| compound | system | method | remark | result |
|---|---|---|---|---|
| platinum disulfide | neutral S-on-Pt antisite defect in a sheet, 36-atom simulation cell, biaxially strained in-plane by +2% | DFT-PBEsol | - | height difference Δz between the highest and lowest atoms 2.465 Å; average outward breathing displacement of the defect's nearest neighbours 0.071 Å; greatest distance moved by any host atom 0.075 Å |
| gallium germanium telluride | neutral Te-on-Ge antisite defect in a sheet, 24-atom supercell | DFT-PBE | - | height difference Δz between the highest and lowest atoms 8.727 Å; average outward breathing displacement of the defect's nearest neighbours 0.302 Å; greatest distance moved by any host atom 0.326 Å |
| zirconium disulfide | neutral Zr vacancy in a sheet, 36-atom simulation cell, biaxially strained in-plane by -0.75% | DFT-PBEsol | - | height difference Δz between the highest and lowest atoms 2.945 Å; average outward breathing displacement of the defect's nearest neighbours -0.129 Å; greatest distance moved by any host atom 0.143 Å |
| Al₄S₂SeTe | neutral S vacancy (site 2 of 2) in a sheet, 32-atom supercell | DFT-r2SCAN | - | height difference Δz between the highest and lowest atoms 5.287 Å; average outward breathing displacement of the defect's nearest neighbours -0.257 Å; greatest distance moved by any host atom 0.531 Å |
| PtS₂Se₂Zr | Cl dopant on a Se site (next to 1 Pt and 2 Zr) in a sheet, Cl doping level: 25% | DFT-r2SCAN | - | height difference Δz between the highest and lowest atoms 3.517 Å; mean dopant–neighbour distance over the 3 closest atoms 2.849 Å; change in the in-plane area per atom -2.447 % |
| gallium selenide | neutral Se vacancy in a sheet, 36-atom supercell | DFT-PBE | - | height difference Δz between the highest and lowest atoms 5.083 Å; average outward breathing displacement of the defect's nearest neighbours -0.263 Å; greatest distance moved by any host atom 0.316 Å |
| Ga₂GeTe₄ | neutral Ga vacancy (site 1 of 2) in a sheet, 28-atom supercell | DFT-PBEsol | - | height difference Δz between the highest and lowest atoms 10.11 Å; average outward breathing displacement of the defect's nearest neighbours -0.026 Å; greatest distance moved by any host atom 0.339 Å |
| NbSSe | neutral Nb vacancy in a sheet, 36-atom supercell | DFT-PBEsol | - | height difference Δz between the highest and lowest atoms 3.323 Å; average outward breathing displacement of the defect's nearest neighbours 0.059 Å; greatest distance moved by any host atom 0.100 Å |
| HfTaTe₄ | Sc dopant on a Hf site in a sheet, Sc doping level: 16.7% | DFT-PBE | - | height difference Δz between the highest and lowest atoms 3.639 Å; mean dopant–neighbour distance over the 6 closest atoms 2.885 Å; change in the in-plane area per atom 0.473 % |
| carbon | P substitutional in a sheet, P doping level: 12.5% | DFT-PBE | - | height difference Δz between the highest and lowest atoms 0.735 Å; mean dopant–neighbour distance over the 3 closest atoms 1.732 Å; change in the in-plane area per atom 8.076 % |
| bismuth telluride | Zn dopant on a Bi site in a sheet, Zn doping level: 7.14% | DFT-r2SCAN | - | height difference Δz between the highest and lowest atoms 7.602 Å; mean dopant–neighbour distance over the 6 closest atoms 3.341 Å; change in the in-plane area per atom -0.929 % |
| zirconium | film, in (111) orientation,, thickness of about 10 Å, with substitution of the outermost Zr by Hf | DFT-PBEsol | - | height difference Δz between the highest and lowest atoms 7.452 Å; nearest-neighbour separation between a substitutional atom and the host film 3.009 Å |
| PdS₄Se₂Ta₂ | As dopant on a Se site (10-fold site) in a sheet, As doping level: 16.7% | DFT-PBEsol | - | height difference Δz between the highest and lowest atoms 3.838 Å; mean dopant–neighbour distance over the 10 closest atoms 2.939 Å; change in the in-plane area per atom 0.338 % |
| lithium niobate | film, in (0001) orientation,, thickness of about 9 Å, with substitution of the outermost Li by H | DFT (LDA) | - | height difference Δz between the highest and lowest atoms 6.597 Å; nearest-neighbour separation between a substitutional atom and the host film 1.571 Å |
| H₂O₂Zn | neutral H vacancy in a sheet, 35-atom supercell | DFT-PBE | - | height difference Δz between the highest and lowest atoms 4.036 Å; average outward breathing displacement of the defect's nearest neighbours 0.127 Å; greatest distance moved by any host atom 0.127 Å |
| InSb₂ScTe₆ | neutral In-on-Sb antisite defect (site 1 of 2) in a sheet, 20-atom supercell | DFT-PBEsol | - | height difference Δz between the highest and lowest atoms 7.189 Å; average outward breathing displacement of the defect's nearest neighbours -0.030 Å; greatest distance moved by any host atom 0.062 Å |
| ordered Sr₀.₅Ca₀.₅H₂ | film, in (010) orientation,, film thickness ~14 Å, plane indexed on the ordered lattice, Cl replacing the outermost H atoms | DFT-PBEsol | - | height difference Δz between the highest and lowest atoms 14.01 Å; nearest-neighbour separation between a substitutional atom and the host film 2.788 Å |
| BiSbSe₃ | Mn dopant on a Bi site in a sheet, Mn doping level: 14.3% | DFT-PBE | - | height difference Δz between the highest and lowest atoms 7.020 Å; mean dopant–neighbour distance over the 6 closest atoms 2.646 Å; change in the in-plane area per atom -1.380 % |
| cadmium | film, in (111) orientation,, thickness of about 13 Å, with substitution of the outermost Cd by Sb | DFT-PBEsol | doubtful | height difference Δz between the highest and lowest atoms 10.60 Å |
| HfSSe | P dopant on a S site in a sheet, P doping level: 8.33% | DFT-PBEsol | - | height difference Δz between the highest and lowest atoms 3.296 Å; mean dopant–neighbour distance over the 3 closest atoms 2.495 Å; change in the in-plane area per atom 1.558 % |
| FeNiI4 | Te substituting for I (next to 3 Ni) in a sheet, 4.17% Te | DFT-PBEsol | - | height difference Δz between the highest and lowest atoms 3.868 Å; mean dopant–neighbour distance over the 3 closest atoms 2.548 Å; change in the in-plane area per atom -2.547 % |
| tin diselenide | neutral Sn vacancy in a sheet, 36-atom supercell | DFT-PBE | - | height difference Δz between the highest and lowest atoms 3.209 Å; average outward breathing displacement of the defect's nearest neighbours -0.017 Å; greatest distance moved by any host atom 0.047 Å |
| GeSSe | neutral S-on-Se antisite defect in a sheet, 36-atom supercell | DFT-PBE | - | height difference Δz between the highest and lowest atoms 2.935 Å; average outward breathing displacement of the defect's nearest neighbours -0.018 Å; greatest distance moved by any host atom 0.037 Å |
| ordered GaSe₀.₈₇₅S₀.₁₂₅ | neutral Se vacancy (site 1 of 3) in a sheet, 32-atom supercell | DFT-PBEsol | - | height difference Δz between the highest and lowest atoms 4.971 Å; average outward breathing displacement of the defect's nearest neighbours -0.133 Å; greatest distance moved by any host atom 0.524 Å |
| SSeSn | Cl dopant on a S site in a sheet, Cl doping level: 25% | DFT-PBEsol | - | height difference Δz between the highest and lowest atoms 3.282 Å; mean dopant–neighbour distance over the 3 closest atoms 2.785 Å; change in the in-plane area per atom 2.261 % |
| BiSbTe₃ | neutral Bi-on-Sb antisite defect in a sheet, 20-atom supercell | DFT-PBEsol | - | height difference Δz between the highest and lowest atoms 7.485 Å; average outward breathing displacement of the defect's nearest neighbours 0.059 Å; greatest distance moved by any host atom 0.086 Å |
| MoSSe | P substituting for S in a sheet, 8.33% P | DFT-PBE | - | height difference Δz between the highest and lowest atoms 3.378 Å; mean dopant–neighbour distance over the 3 closest atoms 2.397 Å; change in the in-plane area per atom 0.571 % |
| titanium trichloride | Sn dopant on a Ti site in a sheet, Sn doping level: 25% | DFT-PBE | - | height difference Δz between the highest and lowest atoms 2.967 Å; mean dopant–neighbour distance over the 6 closest atoms 2.805 Å; change in the in-plane area per atom 13.50 % |
| Hf₂S₃Se₃Zr | neutral Se vacancy (next to 1 Hf and 2 Zr) in a sheet, 27-atom supercell | DFT-PBEsol | - | height difference Δz between the highest and lowest atoms 3.199 Å; average outward breathing displacement of the defect's nearest neighbours 0.325 Å; greatest distance moved by any host atom 0.330 Å |
| S₄Se₂Sn₃ | neutral Se-on-S antisite defect (site 3 of 4) in a sheet, 27-atom supercell | DFT-PBEsol | - | height difference Δz between the highest and lowest atoms 3.300 Å; average outward breathing displacement of the defect's nearest neighbours 0.006 Å; greatest distance moved by any host atom 0.024 Å |
| ordered GaSe₀.₅S₀.₅ | neutral Se vacancy in a sheet, 36-atom supercell | DFT-r2SCAN | - | height difference Δz between the highest and lowest atoms 4.908 Å; average outward breathing displacement of the defect's nearest neighbours -0.277 Å; greatest distance moved by any host atom 0.339 Å |
| H2Al2SO3 | neutral Al vacancy (4-fold site) in a sheet, 32-atom cell | DFT-PBEsol | - | height difference Δz between the highest and lowest atoms 5.990 Å; average outward breathing displacement of the defect's nearest neighbours 0.134 Å; greatest distance moved by any host atom 0.522 Å |